First-principles data

| compound | symmetry | functional | bulk modulus divided by modulus of rigidity | longitudinal wave velocity [km s⁻¹] | shear wave velocity [km s⁻¹] | v_m [km s⁻¹] | Debye temperature (Θ_D) [K] | κ_L,min [W/(m K)] |
|---|---|---|---|---|---|---|---|---|
| CaYAgSe2S | Cmcm | r2SCAN | 2.79 | 4.02 | 1.98 | 2.22 | 231 | 0.54 |
| Sr3Ga2(SeO3)6 | R-3c | r2SCAN | 1.97 | 4.63 | 2.54 | 2.84 | 343 | 0.89 |